Relaxed structures from a DFT study of N on O's site near the interface of amorphous Al2O3 on amorphous InGaZn4O7

They can include metastable forms and reference structures, such as a clean host or a free molecule. Learned potentials proposed many of the starting structures, and made any amorphous part.

A periodic cell (Al104Ga22In22NO309Zn88, charge +5), relaxed in HSE06:
546
Lattice="11 11 0 -11 11 0 0 0 25.5228" pbc="T T T"
O 2.192 11.297 0.018
Al 3.634 12.327 0.025
Zn 3.571 15.385 0.021
Zn 0.54 1.347 0.142
Zn 0.565 12.319 0.12
O -5.437 14.949 0.103
O -2.454 7.772 0.153
O 5.517 14.89 0.16
Al -0.31 4.591 0.329
Zn 2.255 6.949 0.34
Zn -0.492 7.894 0.331
Al -0.346 15.585 0.3
O -2.474 18.623 0.311
Zn -0.484 18.882 0.294
Zn -5.906 8.646 0.355
Zn 5.087 8.59 0.376
Ga -4.364 11.523 0.448
In -3.643 16.684 0.449
Zn 2.267 17.969 0.357
Ga 6.654 11.451 0.512
In -3.432 5.833 0.626
O 6.991 9.666 0.622
O -3.994 9.763 0.581
O -7.79 8.842 0.755
O 3.214 8.815 0.768
Zn -2.379 13.356 1.327
O 3.041 5.6 1.413
O -4.984 7.211 1.409
Zn 8.613 13.308 1.388
O 2.977 16.584 1.431
O 6.039 7.097 1.46
O -7.061 12.884 1.635
O 4 12.83 1.691
O -0.576 1.6 1.793
O -0.572 12.583 1.802
O -3.245 15.085 1.927
O -3.241 3.977 2.049
O 0.908 18.614 2.04
O -0.136 4.5 2.116
O 0.881 7.575 2.088
In -3.247 8.451 2.082
O 6.873 12.326 2.122
O -4.174 12.444 2.067
O -0.227 15.521 2.124
In 7.713 8.392 2.161
In -5.38 14.194 2.175
In 5.732 14.187 2.232
Zn 4.475 17.491 2.333
Zn 4.481 6.428 2.46
O -2.331 6.597 2.524
Zn 1.4 5.67 2.553
Zn 2.351 8.855 2.573
Zn -8.536 8.956 2.594
Zn 1.35 16.726 2.563
Zn -0.304 10.899 2.714
Zn 10.689 10.974 2.77
O 9.467 9.472 2.926
O -1.473 9.38 2.951
O -9.374 10.679 3.041
O 1.689 10.676 3.021
Ga 3.089 11.936 3.016
Ga -7.978 11.96 2.974
Zn 0.331 2.822 3.132
Zn 0.39 13.766 3.118
O 4.896 15.865 3.298
O -6.141 15.737 3.374
O -2.273 17.83 3.398
Zn -0.411 18.928 3.401
Zn -0.531 7.674 3.457
In -1.994 15.675 3.539
In -2.094 4.84 3.616
O -7.206 7.843 3.609
O 3.787 7.878 3.612
O -6.683 10.787 3.579
Zn -4.796 11.413 3.596
O -4.031 9.546 3.651
O 2.145 2.424 3.755
O 6.954 9.403 3.782
O 2.21 13.413 3.786
O 4.417 10.974 3.87
Zn 6.312 11.672 3.869
O 1.968 5.431 4.444
Zn -5.751 8.892 4.428
Zn 5.151 9.014 4.412
O 5.506 13.531 4.378
O -5.917 13.198 4.463
O 1.915 16.441 4.451
Ga -2.359 10.072 4.578
Ga 8.661 10.058 4.623
In 3.468 14.855 4.577
O -0.823 3.426 4.679
O -0.691 14.356 4.681
In 3.399 3.76 4.777
Zn -5.265 5.739 4.847
O 0.95 8.412 4.84
O -0.716 11.166 4.76
O 10.268 11.195 4.794
O 0.923 19.374 4.796
O -3.513 15.328 4.871
Zn -5.097 16.442 4.917
O -1.094 6.392 4.998
Zn 1.11 10.366 5.01
Zn 2.592 7.267 5.059
Zn -9.945 10.388 5.146
Zn 2.624 18.274 5.065
O -3.43 11.559 5.23
O -3.444 5.035 5.273
Ga -2.725 18.094 5.251
O 7.621 11.416 5.361
Zn -6.707 11.564 5.479
O -4.669 7.404 5.565
In 0.35 4.854 5.701
O 6.526 7.069 5.712
Zn 4.266 11.476 5.741
O -1.15 17.178 5.669
In -4.363 13.718 5.813
In 0.409 15.807 5.808
Zn -1.555 1.599 5.934
Ga -2.887 6.894 5.894
O -2.127 8.745 5.855
Zn -1.392 12.602 5.9
O -2.018 19.698 5.882
O -5.961 9.851 6.129
O -8.511 11.318 6.132
O 4.601 15.651 6.079
O 2.421 11.121 6.221
In 6.442 14.236 6.176
O -6.189 15.409 6.196
O 5.015 9.62 6.268
In -0.274 8.017 6.509
O 1.82 3.599 6.599
In -0.129 18.96 6.555
O 1.763 14.534 6.73
O 3.311 7.449 6.845
O -7.691 7.799 6.798
Zn -4.357 10.745 6.834
Zn 6.607 10.808 6.927
Zn 1.522 1.682 7.024
O 5.355 12.422 7.046
Zn 1.61 12.594 7.08
O 8.172 13.45 7.142
Zn -5.635 8.178 7.228
O -5.366 12.498 7.217
O -2.682 13.405 7.169
Zn 5.771 8.111 7.309
Zn -8.107 9.691 7.335
O 0.398 6.174 7.357
Zn 3.038 9.452 7.357
O 0.824 20.545 7.395
Zn 4.362 5.673 7.522
O 0.791 17.257 7.465
O -0.293 1.488 7.591
O -0.212 12.308 7.594
O -2.363 6.901 7.721
O 0.953 9.13 7.724
Zn 4.652 16.094 7.978
Zn 1.991 6.949 8.219
O 6.224 15.032 8.18
O -2.291 16.809 8.312
Zn 2.541 17.884 8.279
O -4.276 9.596 8.382
O 6.726 9.55 8.424
Zn -1.277 2.887 8.55
Ga 2.007 3.905 8.477
O -5.473 6.756 8.55
N -2.595 15.637 8.51
Zn 0.172 10.652 8.62
Zn -6.761 12.231 8.563
Zn 4.226 12.21 8.618
Zn -3.99 13.17 8.644
Zn -1.146 13.698 8.573
Ga 1.941 14.843 8.553
O -3.82 15.401 8.629
Zn 0.035 21.816 8.603
O 5.442 6.761 8.733
Zn -3.732 5.651 8.81
O -8.427 13.17 8.848
Zn 7.002 13.391 8.811
O 3.035 5.299 8.876
Zn -0.814 5.745 8.934
O -7.118 10.351 8.906
O 2.542 13.141 8.946
O 3.811 10.312 8.97
Zn -0.331 16.879 8.996
In -2.672 8.523 9.093
O 3.082 16.112 9.16
O -2.246 4.484 9.335
O 0.398 4.015 9.365
O 0.253 15.005 9.354
O -1.506 10.165 9.622
O 9.529 10.186 9.737
In 8.035 8.776 9.789
O 2.417 7.724 9.942
O -5.292 12.507 9.93
O 2.438 18.766 9.925
O 5.704 12.388 9.963
Zn -5.286 10.246 10.051
Zn 5.545 10.282 10.132
O 8.552 13.085 10.091
O -2.416 13.19 10.066
Zn -4.638 16.726 10.137
Zn 4.297 7.282 10.186
O -9.828 10.983 10.22
O -0.523 7.145 10.252
O 1.135 11.024 10.299
O -3.463 7.14 10.402
Zn -5.474 7.302 10.411
O -0.416 18.022 10.466
In -8.116 9.671 10.671
Ga -2.396 11.421 10.749
O -3.367 18.037 10.653
In 2.735 9.718 10.755
Ga 8.602 11.454 10.86
In -8.901 12.724 10.92
In 2.152 12.735 11.039
Ga -2.598 3.734 11.11
Ga 1.069 7.262 11.123
O 7.259 10.236 11.238
Ga 1.233 18.302 11.194
Zn 0.363 4.4 11.318
O -6.203 8.898 11.251
O 4.644 8.866 11.257
O -3.819 10.506 11.318
O -4.436 14.983 11.34
Zn 3.513 16.101 11.28
Zn -0.285 9.976 11.414
Ga -5.665 13.463 11.419
Ga 5.418 13.483 11.419
O -7.34 14.172 11.431
Ga -2.674 14.444 11.442
O 6.585 14.924 11.357
Zn 0.383 15.432 11.431
Zn -0.161 21.051 11.44
O 3.72 14.186 11.513
Zn -2.038 7.007 11.734
O -1.499 15.792 11.745
O -1.413 4.978 11.829
O -7.527 11.379 11.791
O 3.507 11.362 11.84
O 4.963 6.106 11.875
Zn -1.889 17.897 11.866
Zn 3.406 4.944 12.036
O -6.045 6.185 11.966
O 1.164 8.84 12.044
O 0.708 2.675 12.132
O 1.617 5.779 12.116
O -1.175 11.546 12.079
O 1.739 16.735 12.086
O 1.256 19.895 12.083
O 9.752 11.438 12.247
O 0.739 13.707 12.184
O -1.613 8.756 12.603
O -1.551 19.681 12.635
Zn -4.532 5.327 12.803
O -2.544 2.678 12.886
Zn -6.261 7.894 12.995
Zn 4.794 7.896 12.963
Zn -3.309 9.655 12.991
O -2.608 13.505 13.025
Zn -4.55 16.359 12.959
Zn 7.817 9.602 13.08
O 5.681 12.604 13.121
O -5.422 12.651 13.146
Ga -0.821 2.029 13.159
Ga -0.771 12.98 13.19
Al -6.938 11.525 13.415
Al 4.164 11.534 13.444
O -2.994 6.289 13.597
Zn -0.03 8.649 13.717
O -2.949 17.225 13.659
Zn 0.052 19.608 13.716
Zn -1.345 5.297 13.784
O 3.024 7.517 13.846
Zn -1.317 16.254 13.861
O 3.003 18.537 13.882
Zn 1.554 2.696 14.141
O 2.792 4.485 14.097
Al 1.919 6.122 14.065
O 6.39 8.322 14.087
O -4.617 8.399 14.091
Ga 7.126 13.444 14.131
Zn 4.334 14.269 14.129
Al 2.024 17.059 14.072
O 0.155 6.745 14.2
Ga -3.965 13.305 14.244
Zn 1.626 13.652 14.198
O 2.731 15.41 14.247
O 0.204 17.657 14.19
O -6.775 9.991 14.338
O 4.257 9.96 14.328
O -7.846 12.651 14.31
O 3.254 12.655 14.329
Zn -6.674 14.175 14.265
O 6.187 15.081 14.343
O 0.198 1.25 14.414
O -0.438 3.758 14.381
O 0.279 12.181 14.389
O -0.523 14.653 14.395
O -4.816 15.038 14.387
O 7.225 10.648 14.603
O -3.803 10.75 14.596
Al 2.876 8.893 14.939
O 1.26 9.61 14.858
O 1.251 20.64 14.869
Al -3.42 7.35 14.981
Al -8.139 8.914 14.967
Al -3.407 18.33 15.019
Al -5.199 9.808 15.26
Al 5.811 9.767 15.269
Al -10.635 11.017 15.572
Al 0.387 10.979 15.587
O -1.904 7.816 15.837
O 7.806 12.892 15.768
O -1.903 18.803 15.847
O 1.706 5.955 15.902
O -3.199 12.889 15.853
O 4.312 5.693 16.007
Al 0.082 6.758 16.025
O -1.288 10.415 15.95
O 9.714 10.41 15.953
Al -2.874 11.176 16.025
Al 8.135 11.186 15.995
O 4.323 16.698 16.006
O 1.775 16.995 15.96
Al 0.146 17.726 16.037
Al -0.227 3.809 16.11
Al -0.24 14.751 16.122
Al -5.115 15.782 16.122
Al 5.887 15.795 16.074
O 1.52 3.269 16.22
Al 2.912 4.502 16.164
O -4.212 6.404 16.205
O -6.39 14.249 16.235
O 4.606 14.257 16.184
Al 2.951 15.445 16.162
O -4.223 17.382 16.216
O 1.489 14.242 16.258
O -0.912 16.396 16.537
O -0.928 5.426 16.572
O -7.806 8.397 16.602
O 3.192 8.366 16.581
O 5.344 11.149 16.555
O -5.657 11.173 16.564
O -4.569 8.926 16.679
O 6.437 8.897 16.685
O -3.613 4.17 16.978
Al -1.264 8.973 16.992
O -3.609 15.167 17.018
Al -1.255 19.969 16.988
O 0.336 8.199 17.072
O 0.886 11.549 17.084
O -10.117 11.571 17.071
Al 4.853 12.78 17.118
O 0.337 19.183 17.071
O -1.146 2.901 17.234
Al -6.147 12.773 17.186
O -1.152 13.882 17.273
Al 3.568 6.519 17.448
Al 3.531 17.493 17.429
Al 1.623 2.017 17.523
Al 7.964 13.547 17.527
Al -2.444 5.349 17.562
Al 1.627 12.995 17.55
Al -3.038 13.546 17.587
Al -2.412 16.334 17.567
O 7.747 11.014 17.733
Al -4.571 7.46 17.784
Al 6.454 7.456 17.799
Al 1.928 8.647 17.829
O -3.255 11.007 17.759
Al 1.923 19.634 17.837
O 3.033 4.778 17.922
O -7.725 12.524 17.946
O 3.296 12.523 17.934
O 3.054 15.737 17.929
Al -4.907 10.242 17.985
Al 6.102 10.248 17.983
O 6.18 13.33 18.211
O -4.818 13.341 18.256
O -5.956 6.536 18.428
O 5.073 6.523 18.432
O -3.181 17.593 18.545
O -3.209 6.602 18.553
O 2.449 7.209 18.631
O 2.428 18.189 18.636
O -1.517 9.431 18.68
O -1.519 20.432 18.679
O -8.802 10.027 18.832
O 2.232 10.036 18.825
O 1.092 2.973 18.899
O 1.106 13.941 18.935
Al -0.799 3.074 19.094
O -1.828 4.575 19.107
O -5.044 8.809 19.053
O 5.967 8.808 19.051
O -2.2 12.9 19.122
O 8.8 12.9 19.076
Al -0.783 14.063 19.125
O -1.801 15.575 19.116
Al -7.686 11.322 19.244
Al 3.342 11.338 19.25
O -5.92 11.131 19.304
Al -2.05 11.138 19.262
O 5.1 11.119 19.331
Al 8.946 11.143 19.251
Al 2.497 4.206 19.475
Al 2.526 15.188 19.49
Al 5.752 14.093 19.727
Al -5.261 14.113 19.757
O -4.535 4.689 20.058
O 1.132 5.304 20.07
Al -5.797 5.924 20.079
Al 5.203 5.936 20.093
O 0.735 8.41 20.128
Al -0.991 8.501 20.068
O -7.068 14.13 20.071
O 3.954 14.105 20.095
O -4.533 15.701 20.08
O 1.15 16.283 20.08
Al -1.004 19.519 20.085
Al -2.819 5.627 20.157
Al -2.803 16.628 20.152
O 0.722 19.403 20.157
Al 2.021 6.969 20.328
O -0.317 11.244 20.259
O 10.663 11.238 20.27
Al 2.027 17.954 20.339
Al -9.826 10.138 20.417
Al 1.194 10.14 20.409
O -1.673 7 20.471
O -1.695 18.021 20.478
O 3.571 5.597 20.622
Al -5.966 8.635 20.561
Al 5.03 8.662 20.552
O -3.255 10.796 20.558
O 7.765 10.801 20.572
O 3.582 16.57 20.637
Al -4.908 11.343 20.843
O -8.562 11.42 20.782
O 2.453 11.423 20.783
O -0.468 3.01 20.933
Al 6.114 11.345 20.87
O -7.691 8.327 20.975
O 3.306 8.354 20.967
O -0.452 14.011 20.959
O -5.141 7.159 21.181
O 5.862 7.184 21.175
O -5.146 13.054 21.159
O 5.902 13.064 21.154
Al 0.561 4.35 21.404
Al 0.602 15.334 21.422
O -1.463 9.187 21.649
O -5.715 9.987 21.642
Al -0.266 1.414 21.672
O 5.312 9.977 21.668
Al -0.243 12.404 21.672
O -1.482 20.182 21.686
Al -6.829 13.618 21.812
Al 4.246 13.631 21.843
O 2.186 3.746 22.016
O -2.625 5.548 22.03
O 2.216 14.732 22.047
O -2.593 16.522 22.009
O 1.826 6.652 22.125
O 1.844 17.627 22.14
Al -1.974 7.293 22.193
Al -2.602 10.466 22.219
Al -1.967 18.271 22.208
O 0.964 10.067 22.348
Al 8.392 10.475 22.257
O -10.057 10.07 22.356
Al 3.271 5.348 22.475
O -1.761 12.108 22.509
Al 3.302 16.328 22.503
Al -8.668 11.308 22.573
Al 2.359 11.314 22.572
O 9.243 12.098 22.559
Al -8.018 8.058 22.743
Al 2.963 8.08 22.732
O -7.072 12.143 22.776
O 3.962 12.147 22.783
O -6.328 15.066 22.758
O 4.719 15.074 22.82
O 1.057 1.613 22.935
O -0.205 4.805 22.951
Al 5.952 7.237 23.04
O -3.37 7.949 22.992
O -4.166 11.305 22.993
O 6.837 11.316 23.001
O 1.067 12.6 22.958
O -0.178 15.784 22.962
O 4.197 6.839 23.134
Al -5.019 7.216 23.07
O 7.649 7.866 23.07
O -6.779 6.824 23.16
Al -2.036 4.578 23.336
O -0.57 7.494 23.287
Al -0.383 9.317 23.348
O -3.443 14.356 23.341
Al -2.006 15.529 23.285
O -0.563 18.475 23.303
Al -0.395 20.305 23.348
Al -5.942 10.561 23.362
Al 5.072 10.564 23.385
O 7.568 14.373 23.41
O -7.748 9.835 23.479
O 3.264 9.846 23.487
Al -3.101 12.64 23.509
Al 0.82 6.354 23.634
Al 7.895 12.652 23.556
Al 0.841 17.337 23.647
Al 1.632 3.272 23.745
Al 1.649 14.264 23.773
O 8.938 9.895 23.937
O -2.034 9.951 23.891
Al -4.979 15.168 23.868
Al 6.05 15.214 23.991
O 2.277 5.097 24.056
O 5.768 8.842 24.105
O -5.237 8.876 24.085
O 2.291 16.081 24.083
O -4.535 16.837 24.083
O -4.459 5.878 24.203
O 1.935 7.869 24.212
O 1.94 18.854 24.219
Al -3.312 8.906 24.534
Al 7.693 8.825 24.597
O -7.982 13.753 24.728
O 2.998 13.719 24.785
Al -8.886 9.564 24.985
Al 2.128 9.562 24.995
O 0.398 3.178 25.085
O -1.919 4.748 25.119
O 0.302 9.553 25.068
O -5.959 11.422 25.055
O 5.061 11.381 25.09
O 0.387 14.164 25.109
O -1.945 15.729 25.063
O 0.291 20.532 25.059
O -2.989 12.492 25.241
O 8 12.445 25.28
O 0.36 6.149 25.41
O 0.351 17.13 25.417
Zn 3.564 4.414 25.497
O -8.84 11.316 25.494
Al -7.402 12.344 25.499
